{"formula": "ordered W0.5Mo0.5SSe", "sg": "Pm", "xc": "r2SCAN+D3(BJ)", "min. W–1NN distance [Å]": 2.400, "distance from W to its farthest first-shell neighbor [Å]": 2.526}
{"formula": "carbon (C)", "case": "two-dimensional (2D) nanosheet, uniaxial strain ε_yy = +1.5%, y in-plane and ⊥ shortest lattice vector", "xc": "DFT-PBEsol", "avg. NN distance r_NN [Å]": 1.424, "separation of the outermost nuclei along the surface normal [Å]": 0.000, "min. C–1NN distance [Å]": 1.424, "distance from C to its farthest first-shell neighbor [Å]": 1.437, "transverse in-plane strain ε_trans [%]": -0.254}
{"formula": "HfO8Si2Sn", "sg": "P2", "case": "+1% biaxial strain parallel to (010)", "xc": "DFT-r2SCAN", "volume [Å^3/atom]": 11.0}
{"formula": "BaIn2", "sg": "P4/nmm", "xc": "DFT-PBEsol", "volume [Å^3/atom]": 33.2}